Calculated properties

Q: What does r2SCAN+rVV10//rev-vdW-DF2 give for the splitting of an adsorbed H2 molecule into 2 H adatoms on H-precovered Mo(110), initial H coverage 8.0 nm⁻² (supercell area of 1.12 nm²) (remark: the same calculation in rev-vdW-DF2 missed its lab check on clean surfaces' barriers)?
A: The E_TS − E(separately adsorbed products) is 1.13 eV, the transition-state energy relative to the gas-phase reactant is -0.37 eV and the TS energy shift, covered minus clean surface, gas-referenced is 0.07 eV.